{"formula": "MgCuP", "sg": "F-43m", "xc": "TPSS", "calculated band gap E_g [eV]": 0.75}
{"formula": "ordered In0.5Al0.5S", "sg": "#62", "xc": "HSE12", "calculated band gap E_g [eV]": 1.32}
{"formula": "CaZrN2", "sg": "R-3m", "case": "+1% biaxial strain in the (0001) plane", "xc": "TASK", "calculated band gap E_g [eV]": 1.36}
{"formula": "K4H2ClBr", "sg": "#10", "case": "-3% biaxial strain in the (001) plane", "xc": "DD-RSH-CAM", "calculated band gap E_g [eV]": 6.63}